Simulation summary

Within transition-state theory on RPBE with PBEsol's prefactor, a single Bi adatom at a type-A step edge (square microfacet) of Rh(111) (remark: the same calculation in r2SCAN+rVV10 missed its lab check on barriers) is found to have a hopping rate per path along the step edge, at its foot, at 25 °C of 370000 s⁻¹, a hopping rate per path along the step edge, at its foot, at 100 °C of 8.4e+06 s⁻¹, a hopping rate per path along the step edge, at its foot, at 250 °C of 2.9e+08 s⁻¹ and a hopping rate per path along the step edge, at its foot, at 400 °C of 2.1e+09 s⁻¹.
an isolated Sn adatom at the B-type step (triangular microfacet) on Ir(111) was studied in transition-state theory on RPBE with r²SCAN+rVV10's prefactor (remark: the same calculation in r2SCAN+rVV10 missed its lab check on barriers), where its hopping rate per path along the step edge, at its foot, at 25 °C equals 900000 s⁻¹, its hopping rate per path along the step edge, at its foot, at 100 °C equals 1.6e+07 s⁻¹, its hopping rate per path along the step edge, at its foot, at 250 °C equals 4.3e+08 s⁻¹ and its hopping rate per path along the step edge, at its foot, at 400 °C equals 2.7e+09 s⁻¹.
Within transition-state theory on PBEsol, a single Co adatom at a type-A step edge (square microfacet) of Ru(0001) (remark: the same calculation in r2SCAN+rVV10 missed its lab check on barriers) is found to have a hopping rate per path along the step edge, at its foot, at 25 °C of 0.0019 s⁻¹, a hopping rate per path along the step edge, at its foot, at 100 °C of 2.6 s⁻¹, a hopping rate per path along the step edge, at its foot, at 250 °C of 9700 s⁻¹ and a hopping rate per path along the step edge, at its foot, at 400 °C of 930000 s⁻¹.
Within transition-state theory on r²SCAN+rVV10 with PBEsol's prefactor, a single Mo adatom at an A step (with a square microfacet) of Pd(111) (remark: this method missed its lab check on barriers; the adatom is metastable, as it's lower once it enters or rearranges the surface; functionals disagree on its spin; the slab's magnetism may be an artefact) is found to have a hopping rate per path along the step edge, at its foot, at 25 °C of 1.1 s⁻¹, a hopping rate per path along the step edge, at its foot, at 100 °C of 370 s⁻¹, a hopping rate per path along the step edge, at its foot, at 250 °C of 290000 s⁻¹ and a hopping rate per path along the step edge, at its foot, at 400 °C of 1.1e+07 s⁻¹.
a single In adatom at a type-A step edge (square microfacet) of Ni(111) was studied in transition-state theory on RPBE (remark: the same calculation in r2SCAN+rVV10 missed its lab check on barriers; only a scale, as the barrier is under 3 kT), where its hopping rate per path along the step edge, at its foot, at 400 °C equals 1.3e+11 s⁻¹.
Within transition-state theory on RPBE with PBEsol's prefactor, a single zinc adatom at a close-packed step of Ta(110) (remark: the same calculation in r2SCAN+rVV10 missed its lab check on barriers) is found to have a hopping rate per path along the step edge, at its foot, at 25 °C of 9.4e+08 s⁻¹, a hopping rate per path along the step edge, at its foot, at 100 °C of 4.4e+09 s⁻¹, a hopping rate per path along the step edge, at its foot, at 250 °C of 2.6e+10 s⁻¹ and a hopping rate per path along the step edge, at its foot, at 400 °C of 6.8e+10 s⁻¹.